Simulation summary

HISS run on Cu5 Ni1 (space group Cmmm, No. 65) finished: calculated VBM–CBM gap = 0.00 eV
PBEsol run on Be3 Hg1 S3 Se1 (space group Pmm2, No. 25) finished: calculated VBM–CBM gap = 1.82 eV
HSE06+D3(BJ) run on At2 C1 Y2 (space group P-3m1, No. 164), on the lattice of In2CAt2 finished: calculated VBM–CBM gap = 0.42 eV
HSE06 run on In2MnHf2S6 (space group C2/m) finished: calculated VBM–CBM gap = 0.88 eV
MN15-L run on Ge2 Ni2 Pd1 Ti1 (space group P4mm, No. 99) finished: calculated VBM–CBM gap = 0.00 eV
PBEsol+D3 run on C3H3N7S3 (space group P-1, No. 2), at 4.5 GPa finished: calculated VBM–CBM gap = 0.36 eV
evGW@r²SCAN run on ordered Rb0.5K0.5P3 (space group P4/mcc, No. 124) finished: calculated VBM–CBM gap = 2.88 eV
PBEsol run on Al4 Co4 Nb1 Ta1 Ti2 (space group Cm, No. 8), -3% biaxial strain in the (001) plane finished: calculated VBM–CBM gap = 0.00 eV
PBEsol run on Ge1 Pb1 Sn2 (space group I-42d, No. 122), +1.5% uniaxial strain along [001], other dimensions held finished: calculated VBM–CBM gap = 0.00 eV
HSE06 run on Cu2 Mo1 Se4 (space group Ama2, No. 40) finished: calculated VBM–CBM gap = 0.00 eV
HSE06+D3(BJ) run on TaSe5 (space group Cmcm), at 4.5 GPa finished: calculated VBM–CBM gap = 0.00 eV
HSE06 run on tin dioxide (space group I4/m, No. 87) finished: calculated VBM–CBM gap = 3.61 eV; vs measured: SnO2 (phase not stated): band gap 3.6 eV (macroscopic bulk)